According to PET-OMat-S (machine-learned potential), tetragonal Fe₄Pd₄Ni₅ intermetallic [I4/m] has a bulk modulus B of 169 GPa.
At the PBEsol level, monoclinic sodium chromium hydride (Na₃CrH₆) [C2/m] ((001) in-plane biaxial strain of -1.5%, no out-of-plane cell relaxation) shows a total magnetic moment per atom of 0.3 μB/atom.
According to PBEsol, tetragonal lead niobium oxide (Pb₂NbO₄) [I4/mmm] has a softest optical mode frequency at q = 0 (negative if unstable) of -36.15 cm⁻¹.
At the vdW-DF level, stibivanite (Sb₂VO₅) [C2/c] (↑↓↑↓ spin stacking of (001) planes) shows a maximum local spin moment of 0.964 μB and a relative energy vs. FM start of -6.01 meV per V atom.
According to HSE06+D3(BJ), GaAs5 [Cc] has a theoretical energy band gap of 0.7 eV.
At the mBEEF level, Rb2KI3Br6 [C2/m] (remark: doubtful: it includes the strain energy of another functional's geometry) shows a formation energy per atom of -1.2 eV per atom.
According to HSE06, TiNi2Al5 [I4/mmm] has an average DOS within approximately ±0.2 eV of the Fermi level of 0.177 states/eV per atom.
At the SevenNet-0 (machine-learned potential) level, Na2Bi2O2SSe [Cm] shows an average volume per atom of 20 Å³/atom.